{"compound": "reaction RuCl4* + H* → RuCl3* + HCl* on Ru/Si-terminated CsCl-type RuSi(110) precovered with 12.3 H per nm²", "system": "periodic surface cell of 0.97 square nanometres", "method": "harmonic transition-state theory on r²SCAN+rVV10//rev-vdW-DF2", "remark": "the same calculation in rev-vdW-DF2 missed its lab check on clean surfaces' barriers; the surface itself rearranges; the layer rearranges into a higher form than its reference, and a lower one may exist; may be too fast, as any rise to the separated fragments isn't counted", "common logarithm of the rate constant of the forward reaction in s⁻¹ per site, at 200 °C and unit coverages": 7.6, "common logarithm of the rate constant of the forward reaction in s⁻¹ per site, at 300 °C and unit coverages": 8.7, "common logarithm of the rate constant of the forward reaction in s⁻¹ per site, at 400 °C and unit coverages": 9.5}
{"compound": "reaction SiH₂I₂* → SiH₂I* + I* on Si-terminated NiSi₂(111) precovered with 6.1 I per nm²", "system": "periodic surface cell of 1.15 square nanometres", "method": "harmonic transition-state theory on rev-vdW-DF2", "remark": "this method missed its lab check on clean surfaces' barriers", "decadic logarithm of the forward rate coefficient in s⁻¹ at 200 °C": 4.7, "decadic logarithm of the forward rate coefficient in s⁻¹ at 300 °C": 6.0, "decadic logarithm of the forward rate coefficient in s⁻¹ at 400 °C": 6.9, "300 °C reverse rate constant per site at unit coverages, log10(k/s⁻¹)": 7.0, "log10 of the reactive sticking probability at 300 °C, assuming no blocking by the layer": -6.7}
{"compound": "Si₂Cl₆* → 2 SiCl₃* on Br-precovered, Si-terminated Mo₃Si(110) (5.9 Br nm⁻²)", "system": "periodic surface cell of 1.35 square nanometres", "method": "harmonic transition-state theory on optB88-vdW//rev-vdW-DF2", "remark": "the same calculation in rev-vdW-DF2 missed its lab check on clean surfaces' barriers; the layer rearranges into a higher form than its reference, and a lower one may exist; a lower path may have been missed; may be too fast, as any rise to the separated fragments isn't counted; further bonds break past the saddle", "decadic logarithm of the forward rate coefficient in s⁻¹ at 200 °C": -12.7, "decadic logarithm of the forward rate coefficient in s⁻¹ at 300 °C": -8.4, "decadic logarithm of the forward rate coefficient in s⁻¹ at 400 °C": -5.3, "log10 of the reactive sticking probability at 300 °C, assuming no blocking by the layer": -20.7}
{"compound": "transfer of one chlorine atom from AlCl₃* to the surface, leaving AlCl₂*, on Al/Co-terminated CoAl(110) at an initial coverage of 14.3 Al* per nm²", "system": "periodic surface cell of 0.91 square nanometres", "method": "harmonic transition-state theory on RPBE//rev-vdW-DF2", "remark": "may be too fast, as any rise to the separated fragments isn't counted", "decadic logarithm of the forward rate coefficient in s⁻¹ at 200 °C": 11.4, "decadic logarithm of the forward rate coefficient in s⁻¹ at 300 °C": 11.7, "decadic logarithm of the forward rate coefficient in s⁻¹ at 400 °C": 11.8, "log10 of the fraction of gas-phase collisions with the surface that lead to reaction at 300 °C": 0.0}
{"compound": "dissociation of adsorbed CCHCHCC to adsorbed CHCHC and C2 on Sc/Si-terminated ScSi(010) (c < a < b setting)", "method": "harmonic transition-state theory on r²SCAN+rVV10//rev-vdW-DF2", "remark": "the same calculation in rev-vdW-DF2 missed its lab check on barriers", "decadic logarithm of the forward rate coefficient in s⁻¹ at 200 °C": 3.1, "decadic logarithm of the forward rate coefficient in s⁻¹ at 300 °C": 4.9, "decadic logarithm of the forward rate coefficient in s⁻¹ at 400 °C": 6.1, "300 °C reverse rate constant per site at unit coverages, log10(k/s⁻¹)": 1.7}
{"compound": "reaction AlH(Me-amd)* → AlH* + Me-amd* on Al/Cu-terminated θ-CuAl2(101)", "system": "Me-amd: N,N'-dimethylacetamidinate", "method": "harmonic transition-state theory on r²SCAN+rVV10//rev-vdW-DF2", "remark": "the same calculation in rev-vdW-DF2 missed its lab check on barriers", "decadic logarithm of the forward rate coefficient in s⁻¹ at 200 °C": 2.5, "decadic logarithm of the forward rate coefficient in s⁻¹ at 300 °C": 4.0, "decadic logarithm of the forward rate coefficient in s⁻¹ at 400 °C": 5.1, "300 °C reverse rate constant per site at unit coverages, log10(k/s⁻¹)": 7.9}
{"compound": "the reaction RuCl2(CO)3* → RuCl2(CO)2* + CO* on Ru(0001) precovered with 3.9 CH3 per nm²", "system": "1.02 nm² cell", "method": "harmonic transition-state theory on RPBE//rev-vdW-DF2", "remark": "it may split as it lands; may be too fast, as any rise to the separated fragments isn't counted", "decadic logarithm of the forward rate coefficient in s⁻¹ at 200 °C": 8.4, "decadic logarithm of the forward rate coefficient in s⁻¹ at 300 °C": 9.1, "decadic logarithm of the forward rate coefficient in s⁻¹ at 400 °C": 9.6}
{"compound": "CH₃CHCHC(a) → CH₃CCHC(a) + H(a) on the Al-terminated (101̄1) face of Ni₂Al₃", "method": "harmonic transition-state theory on rev-vdW-DF2", "remark": "this method missed its lab check on barriers", "decadic logarithm of the forward rate coefficient in s⁻¹ at 200 °C": 3.9, "decadic logarithm of the forward rate coefficient in s⁻¹ at 300 °C": 5.3, "decadic logarithm of the forward rate coefficient in s⁻¹ at 400 °C": 6.4, "300 °C reverse rate constant per site at unit coverages, log10(k/s⁻¹)": 4.1}
{"compound": "CH₃C(CH₂)CH₂* → CH₂CCH₂* + CH₃* on the Al/Cu-terminated η2-CuAl(001) surface, indexed with b < c < a", "method": "harmonic transition-state theory on rev-vdW-DF2", "remark": "this method missed its lab check on barriers", "decadic logarithm of the forward rate coefficient in s⁻¹ at 200 °C": -5.3, "decadic logarithm of the forward rate coefficient in s⁻¹ at 300 °C": -2.1, "decadic logarithm of the forward rate coefficient in s⁻¹ at 400 °C": 0.1, "300 °C reverse rate constant per site at unit coverages, log10(k/s⁻¹)": -3.7}
{"compound": "surface reaction MoF₅* + SiI₃* → MoF₄* + SiFI₃* on an Si-terminated (101̄1) slab of hexagonal MoSi₂", "method": "harmonic transition-state theory on rev-vdW-DF2", "remark": "this method missed its lab check on barriers; the surface itself rearranges; an adsorbate has partly split; the path's real top is probably higher; only an estimate, as no saddle converged", "common logarithm of the rate constant of the forward reaction in s⁻¹ per site, at 200 °C and unit coverages": -5.0, "common logarithm of the rate constant of the forward reaction in s⁻¹ per site, at 300 °C and unit coverages": -1.7, "common logarithm of the rate constant of the forward reaction in s⁻¹ per site, at 400 °C and unit coverages": 0.7}
{"compound": "surface reaction CH₃CH(CH₃)OH_ads → CH₃CH(CH₃)O_ads + H_ads on Mo(110) with 2.7 × 10¹⁴ cm⁻² of preadsorbed CH₂CHCH₂", "system": "periodic surface cell of 1.12 square nanometres", "method": "harmonic transition-state theory on optB88-vdW//rev-vdW-DF2", "remark": "the same calculation in rev-vdW-DF2 missed its lab check on clean surfaces' barriers; the barrier may be too high, as the path starts above the reactants' lowest state; may be too fast, as any rise to the separated fragments isn't counted", "decadic logarithm of the forward rate coefficient in s⁻¹ at 200 °C": 9.5, "decadic logarithm of the forward rate coefficient in s⁻¹ at 300 °C": 10.1, "decadic logarithm of the forward rate coefficient in s⁻¹ at 400 °C": 10.6}
{"compound": "decomposition of adsorbed Ir(Me-amd)(CO)₂ into Ir(CH₃NC(CH₃)NCH₂)(CO)₂* plus H* on iridium ((111) facet) preloaded with 23.6 B per square nanometre", "system": "1.61 nm² cell, Me-amd: N,N'-dimethylacetamidinate", "method": "harmonic transition-state theory on r²SCAN+rVV10//rev-vdW-DF2", "remark": "the same calculation in rev-vdW-DF2 missed its lab check on clean surfaces' barriers; the surface itself rearranges; the layer rearranges into a higher form than its reference, and a lower one may exist; the search may have missed a lower arrangement of the layer; the barrier may be too low, as DFT didn't follow the whole path", "decadic logarithm of the forward rate coefficient in s⁻¹ at 200 °C": 2.9, "decadic logarithm of the forward rate coefficient in s⁻¹ at 300 °C": 4.4, "decadic logarithm of the forward rate coefficient in s⁻¹ at 400 °C": 5.6, "300 °C reverse rate constant per site at unit coverages, log10(k/s⁻¹)": -15.7, "log10 of the fraction of gas-phase collisions with the surface that lead to reaction at 300 °C": 0.0}